First-principles data

At the DFT (r2SCAN) level, FeAlN2 in I-42d shows a density of 4.26 g/cm³, an energy above competing phases of 59 meV/atom and a cohesive energy of 5.29 eV/atom.

According to r2SCAN+rVV10, Rh3GaAs2 in P2_1/m, no. 11 has a density of 9.55 g/cm³, an energy above competing phases of 48 meV/atom, a cohesive energy of 5.00 eV/atom and a states at Fermi level of 0.30 per eV per atom.

According to r2SCAN+rVV10, NiAs-type BaO has a density of 6.30 g/cm³, an energy above competing phases of 9 meV/atom and a cohesive energy of 5.36 eV/atom. In experiments on BaO (Fm-3m), the cohesive energy is 5.12 eV per atom (atomization enthalpy at 298 K, from measured heats, thermochemical cycle). In experiments on BaO (halite, Fm-3m), the density is 6.09 g/cm³ (calculated from molar volume).

According to DFT (r2SCAN), B7AsO12 in P213 has a density of 1.79 g/cm³, an energy above competing phases of 35 meV/atom and a cohesive energy of 6.36 eV/atom.

According to DFT (r2SCAN), Ti5Ta2N8 in R-3m, no. 166 has a density of 8.06 g/cm³, a cohesive energy of 6.74 eV/atom and a states at Fermi level of 0.388 per eV per atom.

At the r2SCAN+rVV10 level, NH4KC2O4·H2O in P-1 shows a density of 1.86 g/cm³, an energy above competing phases of 49 meV/atom and a cohesive energy of 4.39 eV/atom.

According to DFT (r2SCAN), CaYPt4Si4 in P4mm, no. 99 has a density of 9.83 g/cm³, an energy above competing phases of 0 meV/atom, a cohesive energy of 5.85 eV/atom and a states at Fermi level of 0.42 per eV per atom.

At the DFT (r2SCAN) level, Cs2Mg8SbAs5 in P4/mmm, no. 123 shows a density of 3.54 g/cm³, an energy above competing phases of 20 meV/atom and a cohesive energy of 2.78 eV/atom.

According to DFT-PBEsol, CsIr4Ga4 in P4/mmm, no. 123 has a density of 11.29 g/cm³, an energy above competing phases of 197 meV/atom and a states at Fermi level of 0.36 per eV per atom.

According to DFT (r2SCAN), Th3Co3Sn4 in I-43d, no. 220 has a density of 9.78 g/cm³, an energy above competing phases of 41 meV/atom, a cohesive energy of 4.90 eV/atom and a states at Fermi level of 0.84 per eV per atom.

According to r2SCAN+rVV10, NaZr2B5 in R-3m, no. 166 has a density of 4.60 g/cm³, an energy above competing phases of 73 meV/atom, a cohesive energy of 6.33 eV/atom and a states at Fermi level of 0.17 per eV per atom.

According to DFT (r2SCAN), Zr4BN in Imma, no. 74 has a density of 6.12 g/cm³, an energy above competing phases of 51 meV/atom, a cohesive energy of 6.53 eV/atom and a states at Fermi level of 0.34 per eV per atom.